crystal	space group	case	method	remark	result
MnGeO4	Cmmm	-	RPBE	not the ground state; doubtful: it includes the strain energy of another functional's geometry	energy of formation -1.36 eV per atom
NaHZnSiO4	P212121	+0.75% (100) biaxial strain	DFT (PBEsol)	-	volume 11.7 Å³ per atom